{"compound": "ScSi2 (scandium disilicide)", "space_group": "Cmcm", "method": "MACE-MPA-0 (machine-learned potential)", "lowest optical phonon at the zone centre (negative if imaginary) [cm⁻¹]": 155.1}
{"compound": "Mg2SiS4", "space_group": "Fd-3m", "method": "r2SCAN+D3(BJ)", "lowest optical phonon at the zone centre (negative if imaginary) [cm⁻¹]": 114.5, "mean electronic relative permittivity": 5.289, "long-wavelength refractive index (mean over directions)": 2.300, "birefringence (extraordinary less ordinary index)": 0.000}
{"compound": "PbCdF6", "space_group": "R-3", "system": "lattice fixed to that of CdRhF6", "method": "DFT-PBEsol", "lowest optical phonon at the zone centre (negative if imaginary) [cm⁻¹]": 77.52}
{"compound": "Sn2Mg4BaSi", "space_group": "P4/mmm", "method": "DFT-PBEsol", "lowest optical phonon at the zone centre (negative if imaginary) [cm⁻¹]": 53.32}
{"compound": "Hg2SiS4", "space_group": "I-42m", "method": "DFT-r2SCAN", "lowest optical phonon at the zone centre (negative if imaginary) [cm⁻¹]": 26.74, "mean electronic relative permittivity": 6.416, "long-wavelength refractive index (mean over directions)": 2.533}
{"compound": "AlTa3C2 MAX phase", "system": "pressurized to 8 GPa", "method": "PET-MAD-S 1.6 (machine-learned potential)", "lowest optical phonon at the zone centre (negative if imaginary) [cm⁻¹]": 52.33}
{"compound": "Sn2Ge2S3Se", "space_group": "Cm", "method": "DFT-PBEsol", "lowest optical phonon at the zone centre (negative if imaginary) [cm⁻¹]": 55.24}
{"compound": "MnMgSi", "space_group": "P4/nmm", "method": "r2SCAN+D3(BJ)", "remark": "not the ground state", "lowest optical phonon at the zone centre (negative if imaginary) [cm⁻¹]": 186.8}